According to DFT-r2SCAN, the In_Hf–Hᵢ pair in monoclinic hafnia (space group P2₁/c, No. 14) (charge 0, C1 symmetry, local vibrational mode: the highest of 2, mainly a stretch of O-H) (remark: the neighbours' giving way would lower it by roughly 1%) has an anharmonic fundamental wavenumber (along this mode alone) of 3393 cm-1, an anharmonic first-overtone wavenumber of 6599 cm-1, an anharmonic fundamental wavenumber (with D in place of H) of 2504 cm-1, an anharmonic H/D wavenumber ratio of 1.355 and an anharmonic change of the wavenumber (from the harmonic one) of -5.0 %.

At the DFT-r2SCAN level, C on O's site next to interstitial H in monoclinic ZrO2 (space group P21/c) (charge +1, at a 3-fold site of O, C1 symmetry, local vibrational mode: the highest of 3, mainly a stretch of C-H) shows an anharmonic fundamental wavenumber (along this mode alone) of 2986 cm-1, an anharmonic first-overtone wavenumber of 5857 cm-1, an anharmonic fundamental wavenumber (with D in place of H) of 2209 cm-1, an anharmonic H/D wavenumber ratio of 1.352 and an anharmonic change of the wavenumber (from the harmonic one) of -3.7 %.